Calculated properties

adsorbate-free anatase TiO2(101), ordered monolayer of the phosphonic acid C12H27O3P (R-PO(OH)2 → RPO3H* + H*, R = dodecyl, H* on a surface anion)
functional: r2SCAN+rVV10 on rev-vdW-DF2 geometries
remark: this kind of calculation missed its lab check; at one density or more, protons moved, so the layer isn't quite the equation's product
most favourable monolayer density in terms of energy per molecule (of 2.58, 3.45 and 5.17): 2.58 molecules/nm²

bare m-HfO2(001) surface, ordered monolayer of the thiol C12H26S (R-SH → RS* + H*, R = dodecyl, H* on a surface anion)
functional: r2SCAN+rVV10 on rev-vdW-DF2 geometries
remark: this kind of calculation missed its lab check; at one density or more, includes a rearrangement of the surface
more stable of the coverages 2.53 and 3.79 by energy per molecule: 3.79 molecules/nm²

bare TiN(100), ordered monolayer of the phosphonic acid C6H7O3P (R-PO(OH)2 → RPO3H* + ½ H2, R = phenyl)
functional: r2SCAN+rVV10 on rev-vdW-DF2 geometries
remark: this kind of calculation missed its lab check
most favourable monolayer density in terms of energy per molecule (of 3.2, 3.74 and 4.48): 3.74 molecules/nm²

bare Ta(110), ordered monolayer of the phosphonic acid C8H19O3P (R-PO(OH)2 → RPO3H* + ½ H2, R = octyl)
functional: r2SCAN+rVV10 on rev-vdW-DF2 geometries
remark: this kind of calculation missed its lab check
most favourable monolayer density in terms of energy per molecule (of 3.72, 4.35 and 5.21): 4.35 molecules/nm²

clean ruthenium (0001) surface, ordered monolayer of the thiol C12H26S (R-SH → RS* + ½ H2, R = dodecyl)
functional: r2SCAN+rVV10 on rev-vdW-DF2 geometries
remark: this kind of calculation missed its lab check
most favourable monolayer density in terms of energy per molecule (of 3.97, 4.54 and 5.29): 4.54 molecules/nm²

clean (111) facet of Cu2O, ordered monolayer of the carboxylic acid C12H22O2 (R-COOH → RCOO* + H*, R = undec-10-enyl, H* on a surface anion)
functional: rev-vdW-DF2
remark: this kind of calculation missed its lab check; a non-stoichiometric surface may be more stable; at one density or more, not every molecule is bonded to the surface; at one density or more, protons moved, so the layer isn't quite the equation's product; at one density or more, includes a rearrangement of the surface
more stable of the coverages 3.23 and 4.84 by energy per molecule: 3.23 molecules/nm²

H–Si(111) (one H on each surface Si), ordered monolayer of the alkene C8H8 (Si-H* + R-CH=CH2 → Si-CH2CH2R*, R = phenyl)
functional: r2SCAN+rVV10 on rev-vdW-DF2 geometries
remark: this kind of calculation missed its lab check
most favourable monolayer density in terms of energy per molecule (of 3.13, 3.91 and 5.21): 3.91 molecules/nm²

clean cobalt (0001) surface, ordered monolayer of the alkyne C10H18 (R-C≡CH → RCC* + ½ H2, R = octyl)
functional: optB88-vdW on rev-vdW-DF2 geometries
remark: this kind of calculation missed its lab check
most favourable monolayer density in terms of energy per molecule (of 3.81, 4.76 and 5.44): 4.76 molecules/nm²